Compound & System & Theory & Remark & Result \\
\hline
C-site vacancy close to the SiO$_2$/4H-SiC interface, model 3 with SiO$_2$ on both polar faces & 3.8 Å into the 4H-SiC from interface 1, the Si face, (0001), of 4H-SiC against SiO2, at a site bonded to 4 Si & hybrid DFT (HSE06) & one site in one model & net spin magnetic moment in charge state -2 0.00 μB; shortest Si-Si distance across the vacancy in charge state -2 2.47 Å \\
reaction Hf(N(CH3)2)4* + H* → Hf(N(CH3)2)3* + HN(CH3)2* on Hf/N-terminated HfN(100) & - & r2SCAN+rVV10//rev-vdW-DF2 & the same calculation in rev-vdW-DF2 missed its lab check; the saddle is only one stage's, and another may be higher; a lower minimum lies just before the saddle; DFT didn't follow the whole path & E$_{act}$ vs. separately adsorbed reactants 1.75 eV \\
hexagonal BN & Mg replacing B (MgB), net spin 2 μB at charge +1 and 1 μB at charge 0 & DD-r2SCAN & it has rearranged away from the named sites & (+1/0) level relative to the valence band maximum 1.54 eV; donor ionization energy (+1/0) 5.20 eV \\
reaction Al(N(CH3)2)(Me-amd)* → Al(Me-amd)* + N(CH3)2* on Al-terminated NiAl(100) & Me-amd: N,N'-dimethylacetamidinate & r2SCAN+rVV10//rev-vdW-DF2 & the same calculation in rev-vdW-DF2 missed its lab check & reaction barrier measured from the adsorbed reactant 1.15 eV \\
Ta$_2$O$_5$ with an amorphous structure & reaction Ta-O + HCl → Ta-Cl + H-O of one molecule with one Ta-O bond, at one 1.93 Å bond picked as typical, with the attacked Ta bonded to 5 O, and the leaving O to 2 Ta at an angle of 135° to the bond, before the molecule comes & r2SCAN+rVV10 & a learned potential made the glass & Bader effective charge of the Ta being attacked 2.91 e; net atomic charge of the leaving O from Bader analysis -1.18 e \\
ethanol/Ru(10$\bar{1}$0) adsorption system with a clean substrate surface & coverage 1.09 per nm², intact & r2SCAN+rVV10 & this method missed its lab check & binding energy to the surface (negative if bound) -1.24 eV \\
amorphous oxide with a metal composition of In:Ga:Zn = 1:3:6 & O atom (of a hydroxyl; neighbours Ga at 1.92 Å (which has 4 O), Zn at 2.05 Å (4 O), Zn at 2.16 Å (4 O); H at 1.005 Å; 1.01 Å from the defect) at an O vacancy holding two H (charge +2; as one H on metal and a hydroxyl; the missing O was bonded to 4 Zn; nearest metals Zn at 1.8 Å, Zn at 2.1 Å, Zn at 2.7 Å, Zn at 2.9 Å and Ga at 3.5 Å) & LAK on r2SCAN geometries & such values missed their lab check; a learned potential made the glass & ¹⁷O quadrupole coupling C_Q (eQV_zz/h) -4.61 MHz; electric field gradient asymmetry parameter 0.18 \\
bare Si$_{0.5}$Ge$_{0.5}$(100) with buckled dimers (p(2×2)) & etch step F2(g) → F (on 1 Ge) + F (on 1 Si) (F2 breaking its F-F bond), 1.22 nm² cell & r2SCAN+rVV10 & not checked against measurements; a spin crossing wasn't calculated; no saddle was found; one random arrangement of the alloy & activation energy barrier with the start of the path taken as zero 0.00 eV \\